First-principles data

Q: What does DFT (r2SCAN) give for cubic YbLuMg<sub>2</sub> (space group Fm-3m, #225)?
A: The rigidity modulus is 18 GPa and the Young's modulus E is 46 GPa.

Q: What does r2SCAN+rVV10 give for cubic Fr<sub>2</sub>CuIr(CN)<sub>6</sub> (space group Fm-3m, #225)?
A: The rigidity modulus is 2 GPa and the Young's modulus E is 7 GPa.